HSE06 hybrid DFT run on MgTi2SnO6 (space group P-3) finished: computed energy band gap = 2.59 eV
DFT (PBE) run on CsMg2Au2 (space group I4/mmm) finished: ΔHf = -0.32 eV/atom